Simulation summary

Task: estimate the PET-OMat-S (machine-learned potential) result for Zn2As3I (space group C2/c, monoclinic).
Answer: volume 24.4 Å³/atom

Task: estimate the GGA-PBE result for L12 Ni3Pt.
Answer: volume 12.3 Å³/atom